## WNbS2Se2 [P-6m2]
PBE+D3(BJ) results
enthalpy of formation: -0.9 eV/atom